Calculated properties

* Pb2SnSeTe2 in P-3m1, (10-10) surface, 11.8 Å film: DFT (PBE) surface energy γ 0.31 J m⁻²
* InGaS2, neutral In vacancy in a sheet, 36-atom cell: r2SCAN+D4 total magnetic moment per cell 1 Bohr magnetons, largest local magnetic moment (spin contribution) 0.225 Bohr magnetons
* monoclinic HfS<sub>4</sub>Zr in C2/m, niobium substituting for hafnium (Nb<sub>Hf</sub>), 1 out of 6: DFT-LDA (remark: doubtful: it includes the strain energy of another functional's geometry) energy of substitution 1.94 eV
* tetragonal IrScSi<sub>3</sub> in I4mm, (100) face, thickness t = 8.1 Å: PW91 electronic DOS in a window of about ±0.2 eV centered on the Fermi energy 0.406 states/eV per atom